β-Si3N4 in P63/m, interstitial Ir atom, charge +1, spin 1, about S6 symmetry, nucleus: Ir with 6 N at 2.46 Å and 6 Si at 2.81 Å, part of the defect and with the most spin by HSE (remark: transition-metal guests' couplings missed their lab check; much of the isotropic part may be the PAW potential's error; the PAW potential made test molecules' isotropic parts too large; the orbital term is left out, and may be large; the isotropic part lacks core polarization; in a test radical the isotropic part was over 25% off the all-electron value) -> isotropic hyperfine constant a_iso of iridium-193 -161 MHz